First-principles data

MACE-MPA-0 (machine-learned potential) gives 1T-LiTiS2 a ΔEf of -1.43 eV atom⁻¹.
PBE gives PtNi3SiGe3 in Pm (-2.4% biaxial strain in the (001) plane) an electronic DOS in a window of about ±0.2 eV centered on the Fermi energy of 0.365 states/eV per atom.
PBEsol predicts that Na2CO3 in C2/m (+1.5% biaxial strain in the (001) plane, other dimensions held) (remark: doubtful) has a hole effective mass mh* harmonically averaged over directions of 3.106 mₑ.
CHGNet 0.3.0 (machine-learned potential) predicts that S1 Se1 Sn3 Te1 in I4mm, No. 107 (+1% biaxial strain in the (100) plane) has an average volume per atom of 29.2 Å³/atom.